Calculated properties

[DFT (r2SCAN)] lanthanum platinum gold germanide La2Pt3AuGe4 (space group P-4m2): absolute value of the nuclear quadrupole coupling constant of gold = 77.3 MHz, highest pure quadrupole resonance frequency of gold = 38.6 MHz
[DFT (r2SCAN)] Tm3Al2 intermetallic (space group P4_2/mnm): Vzz at the Al nucleus = 1.45 ×10²¹ V/m², EFG asymmetry parameter η at the Al site = 0.56, absolute value of the nuclear quadrupole coupling constant of aluminum = 5.15 MHz, highest pure quadrupole resonance frequency of aluminum = 1.47 MHz
[DFT (r2SCAN)] mercury cadmium fluoride HgCd2F6 (space group P4_2/mnm): Vzz at the Hg nucleus = 12.9 ×10²¹ V/m², EFG asymmetry parameter η at the Hg site = 0.01, absolute value of the nuclear quadrupole coupling constant of mercury = 120 MHz, highest pure quadrupole resonance frequency of mercury = 60.2 MHz
[r2SCAN + spin-orbit coupling] CoPdAl2 intermetallic (space group P4/mmm): Co orbital moment for magnetization along the c axis = 0.024 μ_B, orbital magnetic moment of cobalt with spins along the a axis = 0.036 μ_B